With harmonic transition-state theory on optB88-vdW//rev-vdW-DF2, we obtain for the elementary step Rh(CH2CHCH)* + * → Rh* + CH2CHCH* on Rh(211) (remark: the same calculation in rev-vdW-DF2 missed its lab check on barriers; the saddle has no imaginary mode on a rigid slab) a 200 °C forward rate constant, log10(k/s⁻¹) of 8.1, a 300 °C forward rate constant, log10(k/s⁻¹) of 8.9, a 400 °C forward rate constant, log10(k/s⁻¹) of 9.4 and a lg(k_rev/s⁻¹) at 300 °C, site-normalised, unit coverages of 10.7. With harmonic transition-state theory on r2SCAN+rVV10//rev-vdW-DF2, we obtain for the reaction N2H4* + F* → NH2NH* + HF* on Mo/N-terminated β-Mo2N(001) (remark: the same calculation in rev-vdW-DF2 missed its lab check on barriers; a lower minimum lies just before the saddle) a 200 °C forward rate constant per site at unit coverages, log10(k/s⁻¹) of 1.9, a 300 °C forward rate constant per site at unit coverages, log10(k/s⁻¹) of 3.8 and a 400 °C forward rate constant per site at unit coverages, log10(k/s⁻¹) of 5.2. Calculations on the decomposition of surface-bound RuH(PF2)2(PF3)2 to surface-bound Ru(PF2)2(PF3)2 and hydrogen adatom on Ru(0001) with harmonic transition-state theory on rev-vdW-DF2 (remark: this method missed its lab check on barriers; a bond is so stretched that an adsorbate may be little more than its pieces) yield a 200 °C forward rate constant, log10(k/s⁻¹) of 13.0, a 300 °C forward rate constant, log10(k/s⁻¹) of 13.1 and a 400 °C forward rate constant, log10(k/s⁻¹) of 13.1. With harmonic transition-state theory on optB88-vdW//rev-vdW-DF2, we obtain for the decomposition of surface-bound CHCO to surface-bound CHC and oxygen adatom on Mo(110) (remark: the same calculation in rev-vdW-DF2 missed its lab check on barriers) a 200 °C forward rate constant, log10(k/s⁻¹) of 5.7, a 300 °C forward rate constant, log10(k/s⁻¹) of 7.0, a 400 °C forward rate constant, log10(k/s⁻¹) of 7.9 and a lg(k_rev/s⁻¹) at 300 °C, site-normalised, unit coverages of -10.3. Calculations on the reaction CN* → C* + N* on N/Ti-terminated TiN(100) with harmonic transition-state theory on r2SCAN+rVV10//rev-vdW-DF2 (remark: the same calculation in rev-vdW-DF2 missed its lab check on barriers; a much lower path may exist) yield a 200 °C forward rate constant, log10(k/s⁻¹) of -25.7, a 300 °C forward rate constant, log10(k/s⁻¹) of -19.1, a 400 °C forward rate constant, log10(k/s⁻¹) of -14.5 and a lg(k_rev/s⁻¹) at 300 °C, site-normalised, unit coverages of 6.2. With harmonic transition-state theory on r2SCAN+rVV10//rev-vdW-DF2, we obtain for AlFI* → AlI* + F* on the Al-terminated Al3Ta(110) surface (remark: the same calculation in rev-vdW-DF2 missed its lab check on barriers) a 200 °C forward rate constant, log10(k/s⁻¹) of 5.1, a 300 °C forward rate constant, log10(k/s⁻¹) of 6.5 and a 400 °C forward rate constant, log10(k/s⁻¹) of 7.5. With harmonic transition-state theory on optB88-vdW//rev-vdW-DF2, we obtain for the fragmentation of adsorbed Mo(CO)3 into Mo(CO)2 and CO adspecies on Si-terminated Mo3Si(110) (remark: the same calculation in rev-vdW-DF2 missed its lab check on barriers; an earlier saddle may be higher) a 200 °C forward rate constant, log10(k/s⁻¹) of 6.9, a 300 °C forward rate constant, log10(k/s⁻¹) of 7.8, a 400 °C forward rate constant, log10(k/s⁻¹) of 8.5 and a lg(k_rev/s⁻¹) at 300 °C, site-normalised, unit coverages of 9.7. Calculations on the decomposition of surface-bound WCl3 to surface-bound WCl2 and chlorine adatom on W(110) with harmonic transition-state theory on optB88-vdW//rev-vdW-DF2 (remark: the same calculation in rev-vdW-DF2 missed its lab check on barriers; the barrier may be far too high, as the path may not begin at the reactant's lowest pose; further bonds break past the saddle) yield a 200 °C forward rate constant, log10(k/s⁻¹) of 6.3, a 300 °C forward rate constant, log10(k/s⁻¹) of 7.5, a 400 °C forward rate constant, log10(k/s⁻¹) of 8.3 and a lg(k_rev/s⁻¹) at 300 °C, site-normalised, unit coverages of 0.3. Calculations on the reaction SiC* → C* + Si* on Al-terminated Al3Ti(110) with harmonic transition-state theory on r2SCAN+rVV10//rev-vdW-DF2 (remark: the same calculation in rev-vdW-DF2 missed its lab check on barriers) yield a 200 °C forward rate constant, log10(k/s⁻¹) of 0.8, a 300 °C forward rate constant, log10(k/s⁻¹) of 2.9, a 400 °C forward rate constant, log10(k/s⁻¹) of 4.4 and a lg(k_rev/s⁻¹) at 300 °C, site-normalised, unit coverages of 8.5. With harmonic transition-state theory on RPBE//rev-vdW-DF2, we obtain for decomposition of adsorbed Al(CH2CHCH2)(C2H5)2 to adsorbed Al(CH2CHCH2)(C2H5) and adsorbed C2H5 on Al/Co-terminated CoAl(110) (remark: a bond is so stretched that an adsorbate may be little more than its pieces; close to its periodic image, so may depend on the cell's size; the barrier may be far too high, as the path may not begin at the reactant's lowest pose; the path may not begin at the reactant's pose) a 200 °C forward rate constant, log10(k/s⁻¹) of 3.8, a 300 °C forward rate constant, log10(k/s⁻¹) of 5.1 and a 400 °C forward rate constant, log10(k/s⁻¹) of 5.9. With harmonic transition-state theory on r2SCAN+rVV10//rev-vdW-DF2, we obtain for MoO(OH)Br2* dissociation to MoO2Br2* + H* over the hexagonal MoSi2(10-11) surface with Si termination (remark: the same calculation in rev-vdW-DF2 missed its lab check on barriers) a 200 °C forward rate constant, log10(k/s⁻¹) of 8.1, a 300 °C forward rate constant, log10(k/s⁻¹) of 8.9, a 400 °C forward rate constant, log10(k/s⁻¹) of 9.5 and a lg(k_rev/s⁻¹) at 300 °C, site-normalised, unit coverages of 1.8. With harmonic transition-state theory on optB88-vdW//rev-vdW-DF2, we obtain for the reaction Cu(hfac)(vtms)* → Cu(vtms)* + hfac* on Cu(111) (hfac: hexafluoroacetylacetonate, vtms: vinyltrimethylsilane, SiC5H12) (remark: the same calculation in rev-vdW-DF2 missed its lab check on barriers) a 200 °C forward rate constant, log10(k/s⁻¹) of 9.4, a 300 °C forward rate constant, log10(k/s⁻¹) of 10.3, a 400 °C forward rate constant, log10(k/s⁻¹) of 10.9 and a log10 of the probability of reaction per surface impingement from the gas at 300 °C of 0.0.